Na2ThP2 (space group P-3m1), +1.5% uniaxial strain along [0001] | r²SCAN | lowest zone-center optical phonon frequency (negative if imaginary): 117.6 cm^-1 | relative permittivity ε$_r$ (electronic contribution, averaged over directions): 8.088 | orientationally averaged refractive index in the long-wavelength limit: 2.844
tetragonal MgTi$_2$Cu$_3$ intermetallic (space group P4/mmm) | HSE | lowest zone-center optical phonon frequency (negative if imaginary): 101.3 cm^-1
hexagonal barium bromide (space group P$\bar{6}$2m), under uniaxial strain of +3% in the [1$\bar{1}$00] direction | r²SCAN | lowest zone-center optical phonon frequency (negative if imaginary): 37.36 cm^-1 | relative permittivity ε$_r$ (electronic contribution, averaged over directions): 3.433 | orientationally averaged refractive index in the long-wavelength limit: 1.853 [expt.: unstrained BaBr2 (Pnma): refractive index = 1.75 (at 589 nm, 298 K)]
tetragonal AgPN$_2$ (space group I$\bar{4}$2d), under an applied pressure of 16 GPa | r²SCAN | lowest zone-center optical phonon frequency (negative if imaginary): 106.0 cm^-1 | relative permittivity ε$_r$ (electronic contribution, averaged over directions): 5.487 | orientationally averaged refractive index in the long-wavelength limit: 2.342 | optical birefringence (extraordinary minus ordinary): -0.065